First-principles data

the Σ29 (520)[001] symmetric tilt grain boundary in fcc Al was studied in r2SCAN + Landauer transport (remark: this method missed its lab check), where its specific resistance equals 0.366 fΩ m², its mean electron reflection probability equals 34.3 % and its Landauer conductance per area equals 0.9382 ×10¹⁵ S/m².
Within r²SCAN, a substitutional nitrogen impurity (N_O) in an amorphous oxide of In and Ga in the atomic ratio 1:2 (charge +1, as N bonded to an O, with O bonded to Ga at 1.85 Å, and N bonded to Ga at 1.91 Å, In at 2.15 Å, In at 2.16 Å) (remark: a learned potential made the glass) is found to have a O-N bond length of 1.482 Å, a highest harmonic wavenumber of the defect's atoms, with the host held of 869 cm-1, a Bader charge of that O of -0.85 e and a Bader charge of that N of -0.88 e.
CF2 on Rh(211) was studied in r2SCAN+rVV10//rev-vdW-DF2 (remark: the same calculation in rev-vdW-DF2 missed its lab check; the slab's lower magnetic state isn't used), where its formation energy (against HF(g), CH4(g) and H2(g)) equals 1.59 eV.
The reaction O-H* + HfCl4 → O-HfCl3* + HCl (first ligand exchange) on hydroxylated monoclinic ZrO2(-111), with 2.3 terminal OH, 2.3 bridging OH and 2.3 H2O per nm² (1.33 nm² cell) was studied in HSE06-D3(BJ)//r2SCAN+rVV10 (remark: r2SCAN+rVV10 missed its lab check on barriers; a higher saddle may lie on the way; a lower path may exist; other bonds change too), where its activation barrier (from the adsorbed state) equals 1.60 eV.
Within r2SCAN+rVV10, germanium-doped Hf0.5Zr0.5O2 in the polar Pca2_1 phase, Ge on 6.25% of cation sites ((111) film at +2% biaxial strain, one quasi-random Hf15Zr15Ge2O64 cell, single domain, axis 1 the long one and 3 along the polarization as counted from fluorite) (remark: not checked against measurements) is found to have an elastic constant C44 of 79 GPa, an elastic constant C55 of 24 GPa and an elastic constant C66 of 87 GPa.
Zn-Zr co-doped wurtzite GaN with 25% Zn and 25% Zr on the cation sites (stress-free, one quasi-random Ga24Zn12Zr12N48 cell) was studied in GGA-PBEsol (remark: not checked against measurements), where its electromechanical coupling kt² equals 17.1 %.
the formation of SiF2(OH)2 and SiF(OH)3 from HF and Si(OH)3(OSiF2(OH)) in an aqueous medium (undissociated molecules at 1 mol/L in pure water, no explicit solvent) was studied in PBE0-D3(BJ)/SMD//B3LYP-D4 (remark: checked against only a few measurements; the continuum hydrates HF too weakly), where its Gibbs energy of reaction at 25 °C equals -35.0 kJ/mol.
the gas-phase dissociative ionization e⁻ + InH2(OEt) → InH(OEt) + H⁺ + 2 e⁻ was studied in ωB97M-V//ωB97X-D3(BJ) (remark: not checked against measurements), where its thermochemical threshold energy at 0 K equals 16.43 eV.